According to DFT (PBEsol), Mg3HgZn2S6 (P1) (P1 atomic arrangement with 47% mixed pairs) has a density of 3.781 g/cm³, a mean distance to the nearest neighbour of 2.381 Å, a lattice constant a of 7.562 Å, a lattice constant b of 7.871 Å and a lattice constant c of 10.23 Å.